Calculated properties

At the DFT (r2SCAN) level, orthorhombic AgAu in Pmma, No. 51 shows a 400–700 nm absorption cross section per volume of a sphere in water in the small-particle limit of 35 μm²/μm³ and a 700–1350 nm absorption cross section per volume of a sphere in water in the small-particle limit of 1.1 μm²/μm³.
According to DFT (r2SCAN), orthorhombic Ba2NiRhSn4 in Amm2, No. 38 has a 400–700 nm absorption cross section per volume of a sphere in water in the small-particle limit of 17 μm²/μm³ and a 700–1350 nm absorption cross section per volume of a sphere in water in the small-particle limit of 9.5 μm²/μm³.
According to DFT (r2SCAN), LaScPd2 in R-3m has a 400–700 nm absorption cross section per volume of a sphere in water in the small-particle limit of 20 μm²/μm³ and a 700–1350 nm absorption cross section per volume of a sphere in water in the small-particle limit of 5.6 μm²/μm³.
According to DFT (r2SCAN), Sc3Pd2CuIn3 in P-62m has a 400–700 nm absorption cross section per volume of a sphere in water in the small-particle limit of 17 μm²/μm³ and a 700–1350 nm absorption cross section per volume of a sphere in water in the small-particle limit of 3.7 μm²/μm³.
At the DFT (r2SCAN) level, tetragonal Hf4Ru5Al in P4/mmm, No. 123 shows a 400–700 nm absorption cross section per volume of a sphere in water in the small-particle limit of 9.6 μm²/μm³ and a 700–1350 nm absorption cross section per volume of a sphere in water in the small-particle limit of 4.3 μm²/μm³.
At the DFT (r2SCAN) level, orthorhombic ordered BaMg2.5Zn2.5 in Pmmm, No. 47 shows a 400–700 nm absorption cross section per volume of a sphere in water in the small-particle limit of 17 μm²/μm³ and a 700–1350 nm absorption cross section per volume of a sphere in water in the small-particle limit of 3.8 μm²/μm³.
At the DFT (r2SCAN) level, tetragonal VRuPt2 in P4/mmm, No. 123 shows a 400–700 nm absorption cross section per volume of a sphere in water in the small-particle limit of 6.9 μm²/μm³ and a 700–1350 nm absorption cross section per volume of a sphere in water in the small-particle limit of 2.9 μm²/μm³.
According to DFT (r2SCAN), YPd4Au in F-43m has a 400–700 nm absorption cross section per volume of a sphere in water in the small-particle limit of 15 μm²/μm³ and a 700–1350 nm absorption cross section per volume of a sphere in water in the small-particle limit of 4.8 μm²/μm³.
At the DFT (r2SCAN) level, LaNi2Sn2 in I4/mmm shows a 400–700 nm absorption cross section per volume of a sphere in water in the small-particle limit of 18 μm²/μm³ and a 700–1350 nm absorption cross section per volume of a sphere in water in the small-particle limit of 11 μm²/μm³.
At the DFT (r2SCAN) level, hexagonal YRh2Si in P63/mmc, No. 194 shows a 400–700 nm absorption cross section per volume of a sphere in water in the small-particle limit of 17 μm²/μm³ and a 700–1350 nm absorption cross section per volume of a sphere in water in the small-particle limit of 3.5 μm²/μm³.
At the DFT (r2SCAN) level, hexagonal Ca2IrAl3 in P63/mmc, No. 194 shows a 400–700 nm absorption cross section per volume of a sphere in water in the small-particle limit of 15 μm²/μm³ and a 700–1350 nm absorption cross section per volume of a sphere in water in the small-particle limit of 5.9 μm²/μm³.
At the DFT (r2SCAN) level, C15 HfNi2 shows a 400–700 nm absorption cross section per volume of a sphere in water in the small-particle limit of 14 μm²/μm³ and a 700–1350 nm absorption cross section per volume of a sphere in water in the small-particle limit of 2.4 μm²/μm³.
According to DFT (r2SCAN), tetragonal Ba2Pt4AgAs3 in P-4m2, No. 115 has a 400–700 nm absorption cross section per volume of a sphere in water in the small-particle limit of 19 μm²/μm³ and a 700–1350 nm absorption cross section per volume of a sphere in water in the small-particle limit of 8.6 μm²/μm³.
At the DFT (r2SCAN) level, orthorhombic Y3Rh2Sn7 in Cmmm, No. 65 shows a 400–700 nm absorption cross section per volume of a sphere in water in the small-particle limit of 14 μm²/μm³ and a 700–1350 nm absorption cross section per volume of a sphere in water in the small-particle limit of 5.2 μm²/μm³.
At the DFT (r2SCAN) level, ScZnIn in P63mc shows a 400–700 nm absorption cross section per volume of a sphere in water in the small-particle limit of 15 μm²/μm³ and a 700–1350 nm absorption cross section per volume of a sphere in water in the small-particle limit of 3.4 μm²/μm³.
According to DFT (r2SCAN), tetragonal PtCuAg2 in P4mm, No. 99 has a 400–700 nm absorption cross section per volume of a sphere in water in the small-particle limit of 22 μm²/μm³ and a 700–1350 nm absorption cross section per volume of a sphere in water in the small-particle limit of 4.8 μm²/μm³.